{"compound": "*MoCl₅ + *B → *MoCl₄ + *BCl on Mo(111)", "method": "optB88-vdW//rev-vdW-DF2", "remark": "this method puts whole depositions too far uphill", "reaction energy at infinite separation of the adsorbed species [eV]": 0.03}
{"compound": "elementary step c-(CH₂CHCHCHCHCH)* → C₆H₆* + H* over Co(0001)", "method": "rev-vdW-DF2", "remark": "not checked against measurements", "reaction energy at infinite separation of the adsorbed species [eV]": -0.63}
{"compound": "a-SiO₂ (4.1 F/nm²)", "system": "etch step (*O)2SiF2 + HF(g) + HF(g) → (*O)SiF3 + *OH + HF(g) (HF breaking the Si-O back bond, with a second HF as the proton's relay), site: Si, initial bonds: F 1.56 Å, F 1.58 Å, O 1.60 Å, O 1.61 Å, bond broken: 1.61 Å, cell area: 1.45 nm²", "method": "HSE06-D3(BJ)//r2SCAN+rVV10 with a CCSD(T) cluster correction", "remark": "not checked against measurements; one patch of a glass that a learned potential made; one site of one small amorphous model; the surface is metastable, as it has a lower form", "E(separated products) − E(separated reactants) [eV]": -0.31, "energy of the adsorbed products relative to the separated reactants [eV]": -0.75, "desorption energy E_des of the volatile product [eV]": 0.45}
{"compound": "W(110) bearing 3.5 terrace Cl per nm²", "system": "etch step *WOCl3 + *Cl → WOCl4(g) (the W is an adatom, and takes Cl from the terrace), 1.13 nm² slab cell", "method": "rev-vdW-DF2//r2SCAN+rVV10", "remark": "not checked against measurements; its electronic state is in doubt; the initial surface has a lower form", "ΔE_r to the lowest-energy adsorbed product found [eV]": 0.76}
{"compound": "otherwise clean Si(001)-2×1, with one Sb atom as the first atom's partner in its dimer", "system": "reaction H* + H* → H2(g) (recombinative desorption) at neighbouring atoms of two dimers in one row (Si-H and Si-H), 2.36 nm² cell", "method": "r2SCAN+rVV10", "remark": "not checked against measurements; a bare dimer is flat rather than buckled in some state", "reaction energy ΔE_r to the isolated products [eV]": 2.14, "ΔE(ads. products), pre-desorption reaction energy [eV]": 2.18, "desorption energy of the gas-phase product [eV]": -0.04}
{"compound": "*CCHCCH₂O + *O → *CCHCCHO + *OH on Ru(10-11)", "method": "r2SCAN+rVV10//rev-vdW-DF2", "remark": "not checked against measurements", "reaction energy at infinite separation of the adsorbed species [eV]": 0.19}
{"compound": "the reaction Al(CH3)2I* → Al(CH3)I* + CH3* on Al-terminated Al3Ta(110)", "method": "optB88-vdW//rev-vdW-DF2", "remark": "this method puts whole depositions too far uphill", "reaction energy at infinite separation of the adsorbed species [eV]": 0.20}
{"compound": "decomposition of chemisorbed or physisorbed CH₂NC(CH₃)NCH to surface-bound CHNC(CH₃)NCH and H on Al/Co-terminated CoAl(110)", "method": "rev-vdW-DF2", "remark": "not checked against measurements", "reaction energy at infinite separation of the adsorbed species [eV]": -0.34}
{"compound": "Ta(NH₃)I₃* → TaI₃* + NH₃* on the N-terminated ε-TaN(10-11) surface", "method": "optB88-vdW//rev-vdW-DF2", "remark": "this method puts whole depositions too far uphill", "reaction energy at infinite separation of the adsorbed species [eV]": -0.66}
{"compound": "*CH₂CHCCH₂ + *O → *CH₂CHCCH + *OH on Rh(211)", "method": "optB88-vdW//rev-vdW-DF2", "remark": "not checked against measurements", "reaction energy at infinite separation of the adsorbed species [eV]": -0.54}
{"compound": "reaction Ir(Cp)* → Ir* + (Cp)* on Ir(111) precovered with 5.8 O per nm²", "system": "slab cell with a surface area of 1.03 nm²", "method": "r2SCAN+rVV10//rev-vdW-DF2", "remark": "this method puts whole depositions too far uphill", "reaction energy at infinite separation of the adsorbed species [eV]": 0.43}
{"compound": "hydroxylated m-ZrO₂(-111) with 4.5 bridging OH/nm²", "system": "reaction O-H* + Hf(NO3)4 → O-Hf(NO3)3* + HNO3, in-plane cell area 1.33 nm²", "method": "HSE06-D3(BJ)//r2SCAN+rVV10", "remark": "not checked against measurements", "E(adsorbed products) − E(separated reactants) [eV]": -2.11, "ΔE, separated reactants → separated products [eV]": -1.23, "ΔE_r for non-interacting reactants going to non-interacting products, with the surface annealed [eV]": -1.73, "E_des of the gaseous product [eV]": 0.89}
{"compound": "Mo(NH₃)Br₄* dissociation to MoBr₄* + NH₃* on β-Mo₂N(001) (Mo/N termination)", "method": "RPBE//rev-vdW-DF2", "remark": "this method puts whole depositions too far uphill; the program warned about an electronic state", "reaction energy at infinite separation of the adsorbed species [eV]": -0.35}
{"compound": "the reaction SiIOC(CH3)(CHC(CH3)(O))* → acac* + SiI* on Si-terminated MnP-type RhSi(011) (axes b < a < c)", "system": "acac: acetylacetonate", "method": "rev-vdW-DF2", "remark": "not checked against measurements", "reaction energy at infinite separation of the adsorbed species [eV]": 0.97}
{"compound": "amorphous WO3 with 4.1 OH per nm² (a model of tungsten's native oxide)", "system": "reaction O-[C3H9Si]* + Hf(NMe2)4 → O-Hf(NMe2)3* + [C3H9Si]NMe2 (Hf(NMe2)4 = tetrakis(dimethylamido)hafnium) at a full inhibitor layer of (dimethylamino)trimethylsilane (bound by SiMe3(NMe2) + H* → SiC3H9* + C2H7N; 2.7 per nm²), less one molecule per cell,, 1.46 nm² cell", "method": "r2SCAN+rVV10", "remark": "not checked against measurements; one patch of a glass that a learned potential made", "E(adsorbed products) − E(separated reactants) [eV]": -0.03, "ΔE, separated reactants → separated products [eV]": -0.82}
{"compound": "a-Si₂N₂O with NH₂, OH and NH surface densities of 1.7, 3.4 and 3.4 nm⁻²", "system": "reaction N-H* + SiCl4 → N-SiCl3* + HCl, in-plane cell area 1.18 nm²", "method": "ωB97M-V//r2SCAN+rVV10", "remark": "not checked against measurements; its edge-sharing tetrahedra may be unusually reactive; one patch of a glass that a learned potential made; the adsorbed by-product has given its proton to another atom; the slab has a lower form", "E(adsorbed products) − E(separated reactants) [eV]": -0.89, "E_des of the gaseous product [eV]": 0.69}
{"compound": "the reaction PO* → O* + P* on Ni/Si-terminated NiSi(111)", "method": "optB88-vdW//rev-vdW-DF2", "remark": "not checked against measurements", "reaction energy at infinite separation of the adsorbed species [eV]": -0.74}